DFT results

1. Sn$_{3}$Sb$_{2}$As (I4/mmm, No. 139), neutral Sn vacancy defect (VSn) (next to 1 As and 5 Sb), simulation box of 30 atoms: HSE06 D(E) averaged from about 0.4 eV below to about 0.4 eV above E$_{F}$ 0.404 states/eV per atom
2. LaAg$_{4}$Sn (F$\bar{4}$3m, No. 216): r²SCAN formation energy from the elements -0.2 eV atom⁻¹
3. In$_{3}$Ga$_{3}$P$_{2}$As$_{4}$ (Pm, No. 6): PBEsol V/N 24 A^3/atom
4. HfW2 (P63/mmc), Re substituting for W (6-fold site), 1 in 24: r²SCAN substitutional energy -0.7 eV
5. ScSeS (P$\bar{1}$, No. 2): r²SCAN computed energy band gap 1.4 eV
6. TaPd$_{14}$Cu (P4/mmm, No. 123), neutral Pd vacancy defect (VPd) (site 3 of 5), simulation box of 32 atoms: PBEsol D(E) averaged from about 0.4 eV below to about 0.4 eV above E$_{F}$ 1.062 states/eV per atom
7. Fe2Sc4SiGe3 (Cm): MACE-MPA-0 (machine-learned potential) Hill shear modulus 49.79 GPa, modulus of elasticity (Hill average) 126.4 GPa, highest Γ-point phonon frequency of the simulation cell 310.0 1/cm, alloy formation enthalpy from the Immm parent compounds FeSc$_{2}$Si$_{2}$ and FeSc$_{2}$Ge$_{2}$ 10.36 meV per atom, Poisson's ratio (Hill) 0.269, polycrystalline longitudinal sound velocity 5.493 km s⁻¹
8. WVO$_{4}$ (100) (Pmn2$_{1}$, No. 31), d$_{slab}$ = 4.2 Å: r2SCAN+rVV10 net magnetization 0.1 μ_B/atom
9. Pt$_{7}$Ag$_{5}$ (P2/m, No. 10), neutral Ag-on-Pt antisite defect (AgPt) (next to 5 Ag and 7 Pt), platinum-rich, 24 atoms/cell: PBEsol ΔE$_{f}$ -0.2 eV
10. Ba$_{2}$UMnO$_{6}$ (Fm$\bar{3}$m, No. 225), neutral Mn vacancy defect (VMn), simulation box of 40 atoms: PBEsol average outward breathing displacement of the defect's nearest neighbours 0.161 Å, maximum host-atom displacement Δr$_{max}$ 0.161 Å
11. Ag$_{5}$Cu$_{2}$ (100) (C2/m, No. 12), d$_{slab}$ = 9.5 Å: PBEsol D(E) averaged from about 0.2 eV below to about 0.2 eV above E$_{F}$ 0.300 states/eV per atom
12. Ba6IrPt (R-3), (11-20) surface, 7.6 Å film: PBEsol specific surface energy 0.5 J m⁻²